First-principles data

[RPBE ΔSCF on r²SCAN+rVV10 geometries] Ta(110) (clean surface), surface Ta atom (bonded to 10 Ta, and to F and Cl of the adsorbate; level with the adsorbate-free surface's top heavy atom; one of 2 alike) beside reacted ClF3 (split into Cl (on Ta) and 3 × F (on Ta)), coverage 0.81 per nm² (remark: its lab check passed, but had no case like this; other products may be lower): E_B(Ta 4f7/2) (E_F = 0, calibrated to one experimental line) = 22.24 eV, Ta 4f7/2 chemical shift referenced to the substrate's own Ta 4f7/2 line = 0.67 eV
[r²SCAN ΔSCF on r²SCAN+rVV10 geometries] uncovered, distorted (100) face of TaN in its cubic phase, surface Ta atom (bonded to 5 N, and to F of the adsorbate; 0.6 Å below the adsorbate-free surface's top heavy atom; one of 2 alike) beside intact adsorbed BF3, coverage 0.65 per nm² (remark: its lab check passed, but had no case like this; the thin slab distorts; the surface is metastable, as it has a lower form; the slab is probably too thin, so it may be 0.4 eV off; its calibration, in a metal, may not carry over): E_B(Ta 4f7/2) (E_F = 0, calibrated to one experimental line) = 23.96 eV